Computed values

We ran r2SCAN on Sc4SnO (C2/c) and found that its calculated electronic band gap is 0.00 eV.